Simulation summary

1. MgNi4O8 (No. 166), temperature: 300, mass of: Mg, mass: 200.0: Boltzmann equation in the hybrid HSE06, with Mg's mass set to 200 mean relative phonon linewidth at 300 K (BTE, HSE06, one element's mass changed) 0.80 %, off-diagonal share of the phonon thermal conductivity at 300 K in an HSE06 BTE calculation with the mass of one atomic species changed 2.04 %, relative contribution of four-phonon processes to the scattering of heat-carrying modes at 300 K, from the HSE06 Boltzmann transport equation with the atomic mass of one element modified 5.0 %, κ_L-weighted median phonon MFP at 300 K (HSE06 BTE, one element's atomic mass modified) 35.6 nm